First-principles data

With DFT-r2SCAN, we obtain for a dilute Y solute in HfTi2C3 [Immm] an E$_{sol}$(Y_Hf) of 0.65 eV, an enthalpy of solution of Y substituting for Hf at the solubility limit of 1.56 eV and a ΔV per Y-for-Hf substitution of 5.8 Å^3.